| compound | symmetry | case | theory | result |
|---|---|---|---|---|
| InSiO3 | P-31m, #162 | - | hybrid DFT (HSE06) | lattice parameter a 4.744 angstrom; unit-cell edge length c 6.818 angstrom; mass per unit volume 4.771 g/cm^3; average nearest-neighbor distance ⟨dNN⟩ 1.841 angstrom; min. internuclear distance 1.779 angstrom |
| intermetallic Ti4Mo3 | C2/m, #12 | - | MS-PBEl | DOS within ~0.2 eV of EF 1.260 states/eV per atom |
| intermetallic Ru2Ir | P-3m1, #164 | - | vdW-DF-cx | DOS within ~0.2 eV of EF 0.861 states/eV per atom |
| intermetallic CoNi2 | - | (001)-oriented film, about 12 Å thick ({111} on the underlying cubic axes) | TASK | total magnetic moment per atom 1.12 Bohr magnetons per atom |